LaSi3N5 [P2_12_12_1, orthorhombic], CB electrons; r2SCAN with spin–orbit coupling; highest power factor over relaxation time (300 K) 6.8 ×10¹⁰ W/(m K² s); highest power factor over relaxation time (600 K) 7.7 ×10¹⁰ W/(m K² s); highest power factor over relaxation time (900 K) 6.8 ×10¹⁰ W/(m K² s)
ZnSnAsP [Cc, monoclinic], CB electrons; HSE06 with spin–orbit coupling; highest power factor over relaxation time (with a coefficient of at least 100 microvolt per K, 300 K) 1.1 ×10¹⁰ W/(m K² s)